First-principles data

Task: estimate the CHGNet 0.3.0 (machine-learned potential) result for FeB-type GeZr (-0.75% isotropic strain within the (001) plane).
Answer: volume 18.9 Å³/atom

Q: What does SevenNet-0 (machine-learned potential) give for Ga6P2BiSb3 (space group P3m1)?
A: The elastic constant C44 is 15.41 GPa, the Poisson's ratio (Hill average) is 0.334, the longitudinal speed of sound in a polycrystal is 3.469 km/s, the transverse speed of sound in a polycrystal is 1.732 km/s and the elastic Debye temperature is 192.2 K.